DFT results

## tetragonal Au8Si [I4/mmm, tetragonal]
DFT-r2SCAN results
V/N: 17.3 Å^3/atom

## tetragonal BaRuRhAs2 [I-4m2, tetragonal]
DFT-r2SCAN results
ε_2^inter(0.5 eV): 9.7
ε_2^inter(0.75 eV): 5.8
ε_2^inter(1 eV): 11
ε_2^inter(1.25 eV): 17
ε_2^inter(1.5 eV): 17
ε_2^inter(2 eV): 15

## monoclinic Ba5Rh2Zn5 [C2/m, monoclinic]
DFT-r2SCAN results
shear modulus: 11.9 GPa
Young's modulus of elasticity: 30.7 GPa
Poisson ratio (ν): 0.29
theoretical density: 5.46 g/cm³
bulk modulus −V(∂P/∂V): 24.3 GPa
universal anisotropy index A^U: 0.39

## monoclinic Ba3MgSn [P2_1/c, monoclinic], 119Sn Mössbauer spectrum
DFT-r2SCAN results
isomer shift at Sn nuclei (CaSnO3 or SnO2 standard): 1.89 mm/s
QS(Sn): -0.41 mm/s
tin electric field gradient (V_zz): 4.65 ×10²¹ V/m²
quadrupole asymmetry parameter for tin: 0.64